With r2SCAN meta-GGA, we obtain for the V_O-2H complex in a-In2O3 (no. of sampled sites that can trap electrons: 7, Fermi level position: CBM) (remark: a learned potential made the glass; not checked against measurements) a site fraction with stable q = +2 of 100 %.